Crystal, Space group, Functional, Result
C9H10AsNO4, "P-1, #2", r2SCAN+rVV10, nearest-neighbour bond length d(As–O) 1.66 Å
Ta5Mo3, P2/m, r2SCAN, minimum Mo–Mo interatomic distance 2.73 Å; nearest-neighbour bond length d(Ta–Mo) 2.74 Å
AuSO4, "Pbca, #61", r2SCAN+rVV10, nearest-neighbour bond length d(S–O) 1.43 Å; nearest-neighbour bond length d(Au–O) 2.01 Å
C23H24Cl2CoN5O2P, "P1, #1", r2SCAN+rVV10, nearest-neighbour bond length d(P–O) 1.50 Å; nearest-neighbour bond length d(Co–O) 1.98 Å; nearest-neighbour bond length d(Co–Cl) 2.30 Å
Zn(C2NF3)2(AsF6)2, "P21/c, #14", r2SCAN+rVV10, nearest-neighbour bond length d(C–N) 1.14 Å; nearest-neighbour bond length d(C–F) 1.32 Å; nearest-neighbour bond length d(As–F) 1.71 Å; nearest-neighbour bond length d(Zn–N) 1.98 Å
Hf2Ni3As3, "Pnma, #62", r2SCAN, nearest-neighbour bond length d(Ni–As) 2.29 Å; nearest-neighbour bond length d(Hf–As) 2.67 Å
MgHg2S3, Imm2, r2SCAN+rVV10, nearest-neighbour bond length d(Mg–S) 2.44 Å; nearest-neighbour bond length d(Hg–S) 2.55 Å
YHf5, "P-62m, #189", r2SCAN, minimum Hf–Hf interatomic distance 3.14 Å; nearest-neighbour bond length d(Y–Hf) 3.24 Å
Ba2Cu2RuO6, C2/m, r2SCAN, nearest-neighbour bond length d(Cu–O) 1.83 Å; nearest-neighbour bond length d(Ru–O) 1.96 Å; nearest-neighbour bond length d(Ba–O) 2.72 Å
C2H4ClF6OSb, P21/c, r2SCAN+rVV10, nearest-neighbour bond length d(H–C) 1.08 Å; nearest-neighbour bond length d(C–O) 1.25 Å; nearest-neighbour bond length d(C–Cl) 1.65 Å; nearest-neighbour bond length d(Sb–F) 1.89 Å
Hg2SnCl6, "C2/c, #15", r2SCAN+rVV10, nearest-neighbour bond length d(Hg–Cl) 2.29 Å; nearest-neighbour bond length d(Sn–Cl) 2.61 Å
Lu2ZnSe4, "Fd-3m, #227", r2SCAN+rVV10, nearest-neighbour bond length d(Zn–Se) 2.47 Å; nearest-neighbour bond length d(Lu–Se) 2.78 Å
Pt5ZnTe, "P4/mmm, #123", r2SCAN, nearest-neighbour bond length d(Pt–Te) 2.70 Å; minimum Pt–Pt interatomic distance 2.75 Å; nearest-neighbour bond length d(Pt–Zn) 2.75 Å
Pb2As2Po5, "P-3m1, #164", r2SCAN+rVV10, nearest-neighbour bond length d(As–Po) 2.95 Å; nearest-neighbour bond length d(Pb–Po) 3.27 Å
Sr12RhAu6, "R-3, #148", r2SCAN, nearest-neighbour bond length d(Sr–Rh) 2.91 Å; nearest-neighbour bond length d(Sr–Au) 3.08 Å
Ba2Pd4Sn3Ge, "P-4m2, #115", r2SCAN, nearest-neighbour bond length d(Pd–Ge) 2.68 Å; nearest-neighbour bond length d(Pd–Sn) 2.68 Å; nearest-neighbour bond length d(Ba–Sn) 3.53 Å